MnCo2Pt4Ni [P2/m] by r2SCAN -> magnetic moment per atom 1.27 μB/atom
In2AlSb3 [I4/mmm] by PBEsol -> DOS near EF (about ±0.2 eV) 0.576 states/eV per atom
Sc2Ti2Ir3 [R-3m], +3% uniaxial deformation along [1-100] by r2SCAN -> DOS near EF (about ±0.2 eV) 0.375 states/eV per atom, strain energy per atom 8.376 meV atom⁻¹, uniaxial stress σ (positive in tension) 5.123 GPa
K2LiAg3V2O8 [P-4], (001)-plane biaxial strain: +2% by evGW0@PBEsol -> computed E_gap 3.44 eV
C4H12Br4CuN2 [C2/c], external pressure of 6 GPa by HSE06+D3 -> lowest optical-branch frequency at the BZ center (negative for an imaginary mode) 40.85 cm^-1
V7Co [I4/mmm] by PBEsol -> elastic constant C33 340.3 GPa, elastic constant C44 54.29 GPa, ν_VRH 0.350, vL (polycrystal) 6.629 km/s, transverse sound velocity vt of the polycrystalline aggregate 3.183 km/s, elastic Debye temperature θD 459.9 K
C5H3BrN2O2 [P1], external pressure of 4 GPa by HSE06+D3 -> a-axis length 3.544 Å, b-axis lattice constant 5.699 Å, c-axis length 6.779 Å, density ρ 2.557 g cm⁻³, nearest-neighbor distance averaged over all atoms 1.234 Å, avg. 1NN shell distance (Br site) 1.864 Å
stannite Cu2CdGeSe4 [I-42m], +2.4% uniaxial deformation along [110] by r2SCAN -> volume 23.3 Å³ per atom
LiFeSe2 [I41/amd] by WC -> DOS near EF (about ±0.2 eV) 0.963 states/eV per atom, spin polarisation near the Fermi level -68.89 %, highest spin magnetic moment among all atomic sites 2.352 μ_B
Mn3STe2 [Imm2] by PET-OMat-S (machine-learned potential) (remark: not the ground state) -> bulk elastic modulus 31 GPa
Ca2YO3 [P-3m1] by HSE06 (remark: without LO-TO splitting) -> top zone-centre optical mode 453 cm^-1
Ti2Ir6B [Fm-3m] by BEEF-vdW -> E_f -0.68 eV atom⁻¹
MoW2Se4Te2 [P3m1] by HSE06 (remark: doubtful: it includes the strain energy of another functional's geometry) -> E_f -0.50 eV atom⁻¹
Fe4CoPt3 [P4/mmm], at the lattice parameters of Fe4CoNi3 by PBEsol -> DOS near EF (about ±0.2 eV) 1.096 states/eV per atom, spin polarisation near the Fermi level 32.64 %, highest spin magnetic moment among all atomic sites 2.359 μ_B
ordered Hf0.5Zr0.25Ti0.25N [C2/m], (100)-plane biaxial strain: +1.5% by SCAN -> computed E_gap 0.00 eV
Y3Pt2AuIn3 [P-62m] by r2SCAN (remark: without LO-TO splitting) -> top zone-centre optical mode 180 cm^-1